DFT results

The (110) surface of NiCu2 in C2/m (9.9 Å film) was studied in PBEsol, where its workfunction equals 4.64 eV. Ni4PdCoSi12 in Cmmm, No. 65 was studied in LDA, where its average DOS within approximately ±0.4 eV of the Fermi level equals 0.232 states/eV per atom. the ordered CdS0.8Se0.2(100) surface in Imm2, No. 44 (film thickness 4.2 Å) was studied in r²SCAN, where its E_surf equals 0.37 J/m². A neutral Mg interstitial in rock-salt MgS in Fm-3m (54-atom cell) was studied in PBE (remark: doubtful: the moment doesn't fit the electron count, so bands are partly filled on this k-mesh), where its net spin magnetic moment per cell equals 1.25 Bohr magnetons and its largest local spin magnetic moment μ_spin equals 0.040 Bohr magnetons. Within PBE+D3(BJ), Cd3S2Se in Cm is found to have an enthalpy of formation of -0.64 eV per atom. A sheet of Janus PtSSe in P3m1 (1 layer) was studied in LDA (remark: doubtful), where its IP equals 5.84 eV. The (110) surface of niobium phosphide (NbP) in I41md, No. 109 (film thickness 7.0 Å) was studied in rSCAN, where its workfunction equals 3.93 eV. CuZn in R-3m was studied in r²SCAN, where its average DOS within approximately ±0.2 eV of the Fermi level equals 0.261 states/eV per atom and its Fermi velocity averaged over the Fermi surface equals 12.03 10⁵ m/s. Te substituting for Cl (site 2 of 2) in CsRbO6Cl2 in R3m (1 in 6) was studied in PBE, where its a equals 6.377 Å, its ⟨d⟩ from the doped site to its 3 NNs equals 1.845 Å and its relative change in volume per atom equals 1.222 %. Zirconium replacing titanium (site 6 of 7) in Ti7C3N4 in R3m, No. 160 (with 14.3% zirconium) was studied in LDA, where its average DOS within approximately ±0.4 eV of the Fermi level equals 0.313 states/eV per atom. Within LDA, a sheet of Ga2Al4Te3Se3 (remark: doubtful) is found to have a CBM depth below vacuum of 4.02 eV. Nitrogen replacing oxygen (3-fold site) in Ti2CaBaO6 in Amm2, No. 38 (site fraction 1/18) was studied in r²SCAN, where its calculated largest eigenvalue gap in the neighborhood of the Fermi level equals 1.115 eV and its calculated E_LUMO − E_HOMO equals 0.628 eV.